Simulation summary

Calculations on LaPdSb (space group P63/mmc) with r2SCAN+rVV10 yield a number of 5d electrons per lanthanum atom in filled states of 2.0, an occupied La 5d band centre relative to EF of -2.86 eV, a number of 4f electrons per lanthanum atom in filled states of 0.2, an occupied La 4f band centre relative to EF of -2.05 eV, a number of 4d electrons per palladium atom in filled states of 9.3 and an occupied Pd 4d band centre relative to EF of -3.43 eV.
With r2SCAN+rVV10, we obtain for Au1 Ba1 La1 Se3 (space group P2_1/m, no. 11) a number of 5p electrons per barium atom in filled states of 6.0, a mean energy of the filled barium 5p states measured from the valence band edge of -13.04 eV, a number of 5d electrons per lanthanum atom in filled states of 1.9, a number of 4f electrons per lanthanum atom in filled states of 0.2, a mean energy of the filled lanthanum 4f states measured from the valence band edge of -1.62 eV and a number of 5d electrons per gold atom in filled states of 9.7.
Calculations on C8H17N3O4 (space group P21) with r2SCAN+rVV10 yield a number of 2p electrons per nitrogen atom in filled states of 3.8 and a mean energy of the filled nitrogen 2p states measured from the valence band edge of -5.10 eV.
With DFT-r2SCAN, we obtain for Al1 Cu1 La2 (space group Imm2, no. 44) a number of 5d electrons per lanthanum atom in filled states of 2.4, an occupied La 5d band centre relative to EF of -1.59 eV, a number of 4f electrons per lanthanum atom in filled states of 0.2, an occupied La 4f band centre relative to EF of -1.19 eV, a number of 3d electrons per copper atom in filled states of 9.7 and an occupied Cu 3d band centre relative to EF of -3.17 eV.
With DFT-r2SCAN, we obtain for Ac3MoO6Cl3 (space group P63/m) a number of 2p electrons per oxygen atom in filled states of 4.7, a mean energy of the filled oxygen 2p states measured from the valence band edge of -1.88 eV, a number of 3p electrons per chlorine atom in filled states of 5.3 and a mean energy of the filled chlorine 3p states measured from the valence band edge of -1.67 eV.
Calculations on C18H17NO3S (space group P-1, no. 2) with r2SCAN+rVV10 yield a number of 2p electrons per nitrogen atom in filled states of 3.5, a mean energy of the filled nitrogen 2p states measured from the valence band edge of -5.95 eV, a number of 3p electrons per sulfur atom in filled states of 3.9 and a mean energy of the filled sulfur 3p states measured from the valence band edge of -3.08 eV.
Calculations on Cl5 H1 Np1 (space group C2/c, no. 15) with r2SCAN+rVV10 yield a number of 6d electrons per neptunium atom in filled states of 2.1, a number of 5f electrons per neptunium atom in filled states of 3.9, a mean energy of the filled neptunium 5f states measured from the valence band edge of -0.84 eV, a number of 1s electrons per hydrogen atom in filled states of 0.5, a mean energy of the filled hydrogen 1s states measured from the valence band edge of -6.17 eV and a number of 3p electrons per chlorine atom in filled states of 5.2.
Calculations on Ag5 La4 Mg1 (space group P4/mmm, no. 123) with DFT-r2SCAN yield a number of 5d electrons per lanthanum atom in filled states of 2.3, an occupied La 5d band centre relative to EF of -1.74 eV, a number of 4f electrons per lanthanum atom in filled states of 0.1, an occupied La 4f band centre relative to EF of -1.53 eV, a number of 4d electrons per silver atom in filled states of 9.8 and an occupied Ag 4d band centre relative to EF of -5.10 eV.
With r2SCAN+rVV10, we obtain for C11H15N3OS (space group P-1, no. 2) a number of 2p electrons per carbon atom in filled states of 2.7, a mean energy of the filled carbon 2p states measured from the valence band edge of -4.56 eV, a number of 1s electrons per hydrogen atom in filled states of 0.7, a mean energy of the filled hydrogen 1s states measured from the valence band edge of -4.63 eV, a number of 2p electrons per oxygen atom in filled states of 4.7 and a mean energy of the filled oxygen 2p states measured from the valence band edge of -3.25 eV.
With DFT-r2SCAN, we obtain for In3 La1 Y12 (space group P4/mmm, no. 123) a number of 5s electrons per indium atom in filled states of 1.2, an occupied In 5s band centre relative to EF of -5.64 eV, a number of 5p electrons per indium atom in filled states of 2.6 and an occupied In 5p band centre relative to EF of -1.66 eV.
With r2SCAN+U, we obtain for NiRhCm2O6 (space group P2_1/c, no. 14) a number of 3d electrons per nickel atom in filled states of 8.2, an occupied Ni 3d band centre relative to EF of -3.55 eV, a number of 4d electrons per rhodium atom in filled states of 7.1, an occupied Rh 4d band centre relative to EF of -3.17 eV, a Cm 6d orbital occupancy per atom of 1.2 and a band center ε_6d − EF of occupied Cm states of -4.05 eV.
With DFT-r2SCAN, we obtain for O56 P16 Ta7 (space group P-1, no. 2) a number of 5d electrons per tantalum atom in filled states of 2.2, an occupied Ta 5d band centre relative to EF of -7.41 eV, a number of 3p electrons per phosphorus atom in filled states of 0.9, an occupied P 3p band centre relative to EF of -8.94 eV, a number of 2p electrons per oxygen atom in filled states of 4.7 and an occupied O 2p band centre relative to EF of -6.82 eV.